Compound & System & Functional & Remark & E$_{el}$(reactant complex) − E$_{el}$(separated reactants) [kJ mol⁻¹] & TS1 electronic energy relative to infinitely separated reactants (Si-O bond forming, 3 H transfers) [kJ mol⁻¹] & Relative electronic energy of the first intermediate (adduct, separated reactants = 0) [kJ mol⁻¹] & Electronic energy of TS2 (H transfer) relative to the separated reactants [kJ mol⁻¹] & Electronic energy of the adduct intermediate IM2 with respect to the separated reactants [kJ mol⁻¹] & ΔE$_{el}$ of the Si–N bond-breaking transition state TS3 vs. separated reactants [kJ mol⁻¹] \\
\hline
Si nitride Si-N scission by H$_3$PO$_4$ (Si(NH$_2$)$_2$(OH)-NHSiH$_3$ cluster, aqueous phase) & 3 additional explicit water molecules, 1 M etchant, associative mechanism & ωB97M-V/SMD//B3LYP-D4 & this method missed its lab check & -83.0 & -72.9 & -123.5 & -84.1 & -128.2 & -97.2 \\